Computed values

crystal; system; functional; remark; molecular ΔE_ads (negative for binding) [eV]
OH-terminated amorphous HfO₂ (6.7 OH nm⁻²); bis(cyclopentadienyl)dihydridomolybdenum adsorbed, 1.19 nm² cell; optB88-vdW//r2SCAN+rVV10; "not checked against measurements; one patch of a glass that a learned potential made"; -1.42
bare TiN(100) slab; "GaCl3 adsorbed on a full inhibitor layer of butanethiol (bound by BuSH → C4H9S* + ½ H2; 5.6 per nm²), 1.78 nm² cell"; r2SCAN+rVV10; "not checked against measurements; the reference layer relaxed to a lower form"; -0.42
clean a-Al₂O₃ surface; tricarbonyl(trimethylenemethane)ruthenium adsorbed, 1.11 nm² cell; rev-vdW-DF2//r2SCAN+rVV10; "this method missed its lab check on desorption; one patch of a glass that a learned potential made; the adsorbed molecule has a nearly broken bond"; -1.17
(101) surface of α-cristobalite SiO₂ with 4.9 Si–H bonds per nm²; bis(cyclopentadienyl)ruthenium adsorbed, 1.63 nm² cell; optB88-vdW//r2SCAN+rVV10; not checked against measurements; -0.60